DFT results

We ran r²SCAN on the fcc Cu Σ7(111) twist GB with a solute B atom (substituted for Cu where the boundary is most open, one solute atom per 1.16 nm² of grain boundary) (remark: this method missed its lab check) and found that its segregation energy from an interstitial site in bulk Cu (negative if bound) is -0.52 eV.
We ran HSE on Be incorporated on the Ga sublattice complexed with an As monovacancy in cubic gallium arsenide (charge +1, spin 1/2, about Cs symmetry, nucleus: As with 4 Ga at 2.45 to 2.46 Å, 6.19 Å from the atom with the most spin) (remark: this charge is never the stable one; the isotropic part lacks core polarization; in a test radical the isotropic part was over 25% off the all-electron value) and found that its isotropic ⁷⁵As hyperfine coupling a is 29.6 MHz and its axial ⁷⁵As hyperfine coupling b (A∥ = a + 2b) is 4.34 MHz.
We ran RPBE on the Σ3 (110) twist grain boundary in bcc Mo (pulled along its normal at 0 K with the lateral lattice held, 39-site bicrystal 2.7 Å across at its narrowest with boundaries 15 Å apart) (remark: not checked against measurements; too small to tell from the scatter between runs) and found that its change in the ideal tensile strength from the perfect crystal's (that being pulled the same way in its smallest cell) is -9.9 %.
We ran r2SCAN ΔSCF on r2SCAN+rVV10 geometries on an N atom (in C2H5N; bonded to 2 C, and to 3 Ta of the surface) of reacted SiMe2(NMe2)2 (split into C4H12NSi (on Ta), C2H5N (on Ta) and H (on Ta)) on Ta(110) (clean surface) (adsorbed at an areal density of 0.81/nm²) (remark: not checked against measurements; other products may be lower) and found that its core-level N 1s binding-energy shift (relative to N bonded to 2 C and Si in gaseous SiMe2(NMe2)2, after adding the adsorbate-free surface's work function) is -0.20 eV, its initial-state part of the N 1s shift (relative to N bonded to 2 C and Si in gaseous SiMe2(NMe2)2, after adding the adsorbate-free surface's work function) is 2.87 eV and its final-state (screening) part of the N 1s shift (relative to N bonded to 2 C and Si in gaseous SiMe2(NMe2)2, after adding the adsorbate-free surface's work function) is -3.07 eV.